{"formula": "Y2Ni2Sn", "sg": "Immm", "case": "(101) surface, ending in half a plane of Ni over Y", "xc": "r²SCAN", "direction-averaged surface stress (tensile positive) [N/m]": 0.6}
{"formula": "rhombohedral BiSc2Se", "sg": "R-3m", "case": "(10-11) face, half a plane of Se termination above Sc", "xc": "r²SCAN", "surface energy per unit area [J/m²]": 0.74}
{"formula": "Al2O3", "sg": "R-3c", "case": "Co migration by the interstitial mechanism, corundum, charge +1, unpaired electrons: 2", "xc": "r²SCAN", "migration energy for two-dimensional diffusion in the (0 0 1) plane [eV]": 3.02, "3D migration energy Em (upper bound) [eV]": 3.36}
{"formula": "Al7BN8", "sg": "Cm", "case": "Mg on Al's site, site 4b at 0.34 0.24 0.17", "xc": "HSE", "(2+/1+) defect level above the top of the valence band [eV]": 1.06, "(2+/1+) defect level below the bottom of the conduction band [eV]": 3.99, "(1+/1-) defect level above the top of the valence band [eV]": 1.11, "(1+/1-) defect level below the bottom of the conduction band [eV]": 3.95}
{"formula": "2H-aluminium nitride", "case": "Ti-on-Al substitution (Ti_Al)", "xc": "HSE", "no-phonon line energy for hole trapping by the defect in charge state 0 [eV]": 3.53, "reorganization energy for hole capture by the q = 0 defect [eV]": 0.84, "average phonon energy for hole capture in charge state 0 [meV]": 87, "S (Huang–Rhys, lower bound) for h⁺ capture at q = 0": 9.7, "classical barrier height Eb for nonradiative h⁺ capture at q = 0 [eV]": 2.15, "peak emission energy Eem for hole capture at charge 0 (if radiative) [eV]": 2.69}
{"formula": "rhombohedral MgN2Ti", "sg": "R-3m", "case": "N vacancy (V_N)", "xc": "DD-RSH-CAM", "remark": "further charges may be stable; By its imaginary polar vibration the perfect crystal would distort at 0 K, and these numbers are for the undistorted form", "(3+/2+) defect level above the top of the valence band [eV]": 0.88, "(3+/2+) defect level below the bottom of the conduction band [eV]": 0.53}
{"formula": "monoclinic Ba2LaO6Ta", "sg": "P21/c", "case": "(010) face, O termination above O and Ba2LaTaO2", "xc": "r²SCAN", "surface energy per unit area [J/m²]": 1.00}
{"formula": "monoclinic CuSe2Y", "sg": "P2/m", "case": "interstitial Cu (Cu_i)", "xc": "HSE", "(1+/0) defect level above the top of the valence band [eV]": 1.58, "(1+/0) defect level below the bottom of the conduction band [eV]": 0.02}
{"formula": "monoclinic zinc metasilicate pyroxene", "case": "antisite Zn on the Si sublattice (Zn_Si)", "xc": "r2SCAN with HSE06 band edges", "remark": "further charges may be stable", "number of unpaired electrons (q = 0)": 0.00, "number of unpaired electrons (q = -1)": 1, "number of unpaired electrons (q = -2)": 0.00}
{"formula": "rhombohedral CaSeSrTe", "sg": "R3m", "case": "La-on-Sr substitution (La_Sr)", "xc": "r2SCAN+rVV10 with HSE06 band edges", "(1+/0) defect level above the top of the valence band [eV]": 2.37, "(1+/0) defect level below the bottom of the conduction band [eV]": 0.04}
{"formula": "monoclinic S3SeW2", "sg": "Pm", "case": "antisite Se on the S sublattice (Se_S), Wyck. 1a, frac. coords. 0.5 0 0.76, most defect-favoring growth limit", "xc": "r2SCAN+rVV10 with HSE06 band edges", "E_form (EF at midgap) [eV]": 0.03}
{"formula": "trigonal Ga5HfLa3O14", "sg": "P321", "case": "(10-10) face, O termination above GaO, from the bulk band edges", "xc": "HSE", "ionization potential [eV]": 7.65}
{"formula": "rhombohedral Ag3F6Na3O6W2", "sg": "R-3", "case": "Na vacancy (V_Na), on the 3a site, fractional coordinates 0, 0, 0", "xc": "HSE", "remark": "further charges may be stable", "(0/1-) defect level above the top of the valence band [eV]": 0.73, "(0/1-) defect level below the bottom of the conduction band [eV]": 3.29}
{"formula": "monoclinic Cl2HfS2", "sg": "C2/m", "xc": "r2SCAN+rVV10", "cell volume per atom [Å^3/atom]": 22.9}
{"formula": "monoclinic BiS2 (bismuth disulfide)", "sg": "C2/m", "case": "(001) face, S termination above Bi, S and S, from the bulk band edges", "xc": "r2SCAN+rVV10", "electron affinity χ [eV]": 3.94}
{"formula": "orthorhombic CSnTi3", "sg": "Cmcm", "case": "(001) face, Ti termination above C and, on the other side, TiSn termination above Ti", "xc": "r²SCAN", "surface energy γ̄ (mean of top and bottom surfaces) [J/m²]": 2.01, "tensile surface stress averaged over both faces and all in-plane directions [N/m]": 3.0}
{"formula": "ZnNbO3F", "sg": "C2/m", "case": "(001) surface, ending in O over O and ZnNbF", "xc": "r²SCAN", "direction-averaged surface stress (tensile positive) [N/m]": 3.7}
{"formula": "Ge0.875Pb0.125Se", "sg": "Pnma", "case": "random alloy", "xc": "HSE", "computed bandgap [eV]": 1.44}
{"formula": "triclinic Ge7Si25", "sg": "P1", "case": "(110) face, Ge4Si4 termination above GeSi7, from the bulk band edges", "xc": "r²SCAN", "ionization potential [eV]": 4.85}
{"formula": "cubic Ag3Pt", "sg": "Pm-3m", "case": "(111) face, Ag3Pt termination above Ag3Pt", "xc": "r²SCAN", "work function Φ [eV]": 4.68}
{"formula": "CsSbH2Cl8", "sg": "P-1", "case": "interstitial H, in equilibrium with the phases into which the crystal would decompose", "xc": "r2SCAN+rVV10 with HSE06 band edges", "E_form (EF at midgap) [eV]": 0.31}
{"formula": "monoclinic Br2ClY", "sg": "C2/m", "xc": "r2SCAN+rVV10", "electron affinity of the monolayer [eV]": 3.30, "layer thickness between outermost atomic planes [Å]": 3.21, "d_interlayer (bulk) [Å]": 6.30, "closest atomic contact between neighboring layers [Å]": 3.87}
{"formula": "orthorhombic Cd2GeP4", "sg": "Pnma", "case": "Ge vacancy (V_Ge)", "xc": "r2SCAN with HSE06 band edges", "remark": "further charges may be stable", "E_ZPL (electron capture, initial charge +2) [eV]": 0.92, "reorganisation energy λ for electron capture by a centre of charge +2 [eV]": 0.53, "average phonon energy ⟨ħω⟩ for electron trapping at a defect of charge +2 [meV]": 11, "lower bound on the Huang–Rhys factor S for electron capture in charge state +2": 50.1, "classical nonradiative multiphonon (NMP) barrier for electron capture in charge state +2 [eV]": 0.07}
{"formula": "monoclinic Cu2GeSTe3Zn", "sg": "Cm", "case": "Sb-on-Ge substitution (Sb_Ge), Δμ at the growth limit of lowest defect ΔHf", "xc": "r2SCAN+rVV10 with HSE06 band edges", "remark": "further charges may be stable", "defect formation energy ΔHD,q (q = +1, EF = EV) [eV]": 0.78, "defect formation energy ΔHD,q (q = 0, EF = EV) [eV]": 1.05, "defect formation energy ΔHD,q (q = -1, EF = EV) [eV]": 1.60}